Simulation summary

Q: What does DFT-r2SCAN give for a neutral Pt vacancy in RhPt3Sb8 (rhodium platinum antimonide) (R-3) (simulation box of 24 atoms)?
A: The mean outward displacement of first-shell atoms from the defect site is -0.028 angstrom and the max. displacement of host atoms is 0.132 angstrom.

Task: estimate the PET-MAD-S 1.6 (machine-learned potential) result for the (110) surface plane of SrGeF6 (Fm-3m) (slab thickness = 11.9 Å).
Answer: surface energy γ 0.60 J m⁻²

Q: What does r²SCAN+D3(BJ)-ATM give for the (101) surface plane of Y3AgZn2 intermetallic (P4/mmm) (slab thickness = 10.1 Å)?
A: The work function is 3.36 eV.

Q: What does DFT (LDA) give for a neutral La vacancy (5-fold site) in La8As3P3N (R-3m) (simulation box of 30 atoms)?
A: The electronic DOS in a window of about ±0.4 eV centered on the Fermi energy is 0.436 states/eV per atom.

Q: What does DFT-HSE06 give for Bi4Ge3O12 (I-43d) (remark: doubtful: it includes the strain energy of another functional's geometry)?
A: The heat of formation is -1.47 eV atom⁻¹.

Q: What does optB88-vdW give for SrPt4Ga2 intermetallic (P4_2/mnm) (remark: doubtful: it includes the strain energy of another functional's geometry)?
A: The heat of formation is -0.75 eV atom⁻¹.

Q: What does PET-OMat-S+D3(BJ) (machine-learned potential) give for I substituting for S in Zn3SSe2 (Cc) (1 in 6)?
A: The substitution energy is 1.35 eV.

Task: estimate the r²SCAN+rVV10 result for the (010) surface of VW2GeSi5 (Fmm2) (13.6 Å film) (remark: doubtful: it includes the strain energy of another functional's geometry).
Answer: surface energy γ 2.76 J m⁻²

Q: What does DFT-r2SCAN give for a neutral vanadium vacancy (site 3 of 5) in V12AuGa3 intermetallic (Pmmm) (simulation box of 32 atoms)?
A: The electronic DOS in a window of about ±0.4 eV centered on the Fermi energy is 1.219 states/eV per atom.

Q: What does DFT-r2SCAN give for Ta substituting for Hf in HfZrN2 (P-6m2) (25% Ta)?
A: The electronic DOS in a window of about ±0.4 eV centered on the Fermi energy is 0.279 states/eV per atom.

Q: What does DFT-HSE06 give for Ag6BiPSe8 (F-43m) (remark: doubtful: it includes the strain energy of another functional's geometry)?
A: The heat of formation is -0.11 eV atom⁻¹.

Task: estimate the DFT-PBEsol result for Mo substituting for Mn in L12 MnNi3 (Pm-3m) (on 1 of 8 sublattice sites).
Answer: substitution energy -0.13 eV

Q: What does DFT-PBEsol give for a neutral O vacancy (next to 1 As and 1 Fe) in H2CuFe2As2O10 (P-1) (simulation box of 34 atoms) (remark: not the ground state; doubtful)?
A: The net spin magnetisation per cell is 18 Bohr magnetons and the largest on-site spin moment is 3.816 Bohr magnetons.

Q: What does DFT-HSE06 give for the (0001) surface plane of Rh2NiAl4 intermetallic (R-3m) (slab thickness = 6.7 Å)?
A: The electronic DOS in a window of about ±0.2 eV centered on the Fermi energy is 0.339 states/eV per atom.

Task: estimate the r²SCAN+rVV10 result for the (110) surface plane of Sc3CoIn2 intermetallic (P4/mmm) (slab thickness = 6.7 Å).
Answer: electronic DOS in a window of about ±0.2 eV centered on the Fermi energy 0.682 states/eV per atom, spin polarisation in the vicinity of the Fermi level 9.35 % and largest on-site spin moment 1.601 Bohr magnetons

Task: estimate the DFT-r2SCAN result for Cu5Si (P-62m).
Answer: heat of formation -0.05 eV atom⁻¹